Calculations on Hf<sub>5</sub>Rh<sub>2</sub>In<sub>4</sub> in Pbam with r²SCAN yield a density ρ of 11.72 g/cc, a ΔE vs. competing phases of -28 meV atom⁻¹, a cohesion energy of 5.31 eV/atom and a total density of states (TDOS) at E<sub>F</sub> of 0.24 per eV per atom.
Calculations on IrPd<sub>14</sub>Ge<sub>5</sub>Te<sub>6</sub> in Cm with r²SCAN yield a density ρ of 9.25 g/cc, a ΔE vs. competing phases of 67 meV atom⁻¹, a cohesion energy of 4.14 eV/atom and a total density of states (TDOS) at E<sub>F</sub> of 0.46 per eV per atom.
With r²SCAN, we obtain for trirutile Bi<sub>2</sub>MgO<sub>6</sub> a density ρ of 7.81 g/cc, a ΔE vs. competing phases of 14 meV atom⁻¹ and a cohesion energy of 3.98 eV/atom.
With r²SCAN, we obtain for HfCo<sub>2</sub>B<sub>2</sub> in I4/mmm a density ρ of 10.56 g/cc, a ΔE vs. competing phases of 14 meV atom⁻¹, a cohesion energy of 6.27 eV/atom and a total density of states (TDOS) at E<sub>F</sub> of 0.32 per eV per atom.
Calculations on Sr<sub>3</sub>HgIn<sub>8</sub>I<sub>32</sub> in C2/m with optB86b-vdW yield a density ρ of 4.68 g/cc and a ΔE vs. competing phases of 35 meV atom⁻¹.
With r²SCAN, we obtain for ScFeGe in Pnma a density ρ of 5.89 g/cc, a cohesion energy of 4.77 eV/atom and a total density of states (TDOS) at E<sub>F</sub> of 0.626 per eV per atom.
With r2SCAN+rVV10, we obtain for OsSbSe in P2<sub>1</sub>/c a density ρ of 10.84 g/cc, a ΔE vs. competing phases of -71 meV atom⁻¹ and a cohesion energy of 4.94 eV/atom. In the lab, it shows a density of 10.89 g/cm³ (arsenopyrite type, 298 K, X-ray density).
Calculations on SrFe<sub>2</sub>O<sub>4</sub> in I422 with r2SCAN+U yield a density ρ of 4.31 g/cc and a ΔE vs. competing phases of 212 meV atom⁻¹.